Calculated properties

DFT-r2SCAN run on O in an interstitial site at the (110) twin boundary of MnP-structured NiSi, area per solute atom of 0.68 nm² (remark: not checked against measurements) finished: segregation energy from its most stable form, which pushes one Ni off its site into an interstice, in bulk NiSi (negative if bound) (most stable site) = -0.76 eV